1. NbTaC (space group P3m1, No. 156), neutral missing carbon atom (VC), 27-atom cell, from the pure elements: PET-MAD-S 1.6 (machine-learned potential) E_form 2.68 eV